First-principles data

When an O atom (bonded to 2 In and 2 Ga at 1.88 to 2.45 Å) in amorphous In-Ga-O with In:Ga = 1:1 (defect-free quenched configuration #7) is calculated with HSE06 on r2SCAN geometries (remark: such values missed their lab check; a learned potential made the glass), the ¹⁷O NMR quadrupolar coupling parameter C_Q is 3.12 MHz.
We ran r²SCAN on an O atom (bonded to 3 In and 1 Zn; 2.86 Å from the defect) at an O vacancy (charge 0; the missing O was bonded to 1 In, 1 Ga and 1 Zn; nearest metals Ga at 1.7 Å, Zn at 1.9 Å, In at 2.4 Å, Zn at 3.0 Å and Zn at 3.5 Å) in amorphous indium gallium zinc oxide with an atomic ratio of In:Ga:Zn = 4:2:3 (remark: such values missed their lab check; a learned potential made the glass) and found that its ¹⁷O NMR quadrupolar coupling parameter C_Q is -2.15 MHz and its asymmetry parameter of the nuclear quadrupole interaction is 0.58.
We ran r²SCAN on an O atom (bonded to 1 In and 2 Zn; to 2 In and 2 Zn without the defect; 3.48 Å from the defect) at an O vacancy (charge 0; the missing O was bonded to 3 In and 1 Zn; nearest metals In at 1.6 Å, Zn at 1.8 Å, In at 2.0 Å, In at 2.9 Å and In at 3.7 Å) in amorphous In-Zn oxide (In:Zn = 2:1) (remark: such values missed their lab check; a learned potential made the glass; includes a lasting rearrangement of the glass) and found that its ¹⁷O NMR quadrupolar coupling parameter C_Q is 3.59 MHz and its asymmetry parameter of the nuclear quadrupole interaction is 0.64.
We ran r²SCAN on an O atom (bonded to 3 In and 1 Ga at 1.93 to 2.56 Å) in amorphous In-Ga-O with In:Ga = 1:2 (defect-free quenched configuration #5) (remark: such values missed their lab check; a learned potential made the glass) and found that its ¹⁷O NMR quadrupolar coupling parameter C_Q is 3.45 MHz and its asymmetry parameter of the nuclear quadrupole interaction is 0.47.
We ran HSE06 on r2SCAN geometries on an O atom (bonded to 2 In and 2 Zn; 3.25 Å from the defect) at an O vacancy (charge +2; the missing O was bonded to 2 In and 2 Zn; nearest metals In at 2.1 Å, In at 2.2 Å, Zn at 2.4 Å, Zn at 2.7 Å and Zn at 3.3 Å) in amorphous In-Zn-O with In:Zn = 1:1 (remark: such values missed their lab check; a learned potential made the glass) and found that its ¹⁷O NMR quadrupolar coupling parameter C_Q is -2.35 MHz.
When an O atom (bonded to 2 Ga and 1 Zn at 1.84 to 1.99 Å) in amorphous Ga-Zn-O with Ga:Zn = 5:1 (defect-free quenched configuration #7) is calculated with r²SCAN (remark: such values missed their lab check; a learned potential made the glass), the ¹⁷O NMR quadrupolar coupling parameter C_Q is 5.00 MHz and the asymmetry parameter of the nuclear quadrupole interaction is 0.80.
We ran HSE06 on r2SCAN geometries on an O atom (bonded to 3 Ga; 3.56 Å from the defect) at interstitial H (charge +1; as a hydroxyl; nearest metals Ga at 2.3 Å, Ga at 2.6 Å, Ga at 2.7 Å, Ga at 2.7 Å and Ga at 2.9 Å) in amorphous Ga2O3 (a-Ga2O3) (remark: such values missed their lab check; a learned potential made the glass) and found that its ¹⁷O NMR quadrupolar coupling parameter C_Q is 4.61 MHz.
We ran LAK on r2SCAN geometries on an O atom (bonded to 1 In and 2 Zn; to 1 In and 3 Zn without the defect; 3.37 Å from the defect) at an O vacancy (charge +2; the missing O was bonded to 3 In and 1 Zn; nearest metals In at 2.3 Å, In at 2.4 Å, In at 2.7 Å, Zn at 2.8 Å and Zn at 3.2 Å) in amorphous In-Zn-O with In:Zn = 1:5 (remark: such values missed their lab check; a learned potential made the glass) and found that its ¹⁷O NMR quadrupolar coupling parameter C_Q is 2.77 MHz.